Computed values

## NaTl₂PuF₆ (C2/m, #12)
r²SCAN results
electron mass (at 4° from the normal to the bc plane): 0.34 m_e
electron mass (at 4° from c): 0.75 m_e
electron mass (along b): 0.77 m_e

## CsPb₃Cl₇ (C2/m, #12)
r²SCAN+rVV10 results
electron mass (at 4° from [101]): 0.31 m_e
electron mass (along b): 0.48 m_e
electron mass (at 17° from [10−1]): 4.4 m_e

## SrFeNpO₅ (C2/c, #15)
r²SCAN+U results
electron mass (at 2° from c): 1.0 m_e
electron mass (along b): 6.4 m_e
electron mass (at 2° from the normal to the bc plane): 11 m_e

## KLiSeCl₆ (P312, #149)
r²SCAN+rVV10 results
electron mass (in the ab plane): 3.7 m_e
electron mass (along c): 1.7 m_e

## LuIn(BO₃)₂ (R-3, #148)
r²SCAN results
electron mass (in the ab plane): 0.51 m_e
electron mass (along c): 0.74 m_e

## NaV₂O₅ (Pmn2₁, #31)
r²SCAN+U results
electron mass (along c): 17 m_e
electron mass (along a): 44 m_e

## Cs₂(N₃)I (P4/mbm, #127)
r²SCAN+rVV10 results
electron mass (in the ab plane): 0.52 m_e
electron mass (along c): 1.2 m_e

## CsBa2CoO4 (Cmcm)
r²SCAN+U results
electron mass (along c): 27 m_e
electron mass (along a): 29 m_e

## AgMgGaTe₃ (Cm, #8)
r²SCAN+rVV10 results
electron mass (along b): 0.13 m_e
electron mass (at 5° from the normal to the ab plane): 0.28 m_e
electron mass (at 5° from a): 0.38 m_e

## LuTa₆Cl₁₈ (R-3, #148)
r²SCAN+rVV10 results
electron mass (in the ab plane): 38 m_e
electron mass (along c): 9.8 m_e

## CsCdUBr₆ (P312, #149)
r²SCAN+U results
electron mass (in the ab plane): 0.71 m_e
electron mass (along c): 1.1 m_e

## SrVI₄ (C2/m, #12)
r²SCAN+U+rVV10 results
electron mass (along b): 1.1 m_e
electron mass (at 6° from c): 4.5 m_e
electron mass (at 6° from the normal to the bc plane): 25 m_e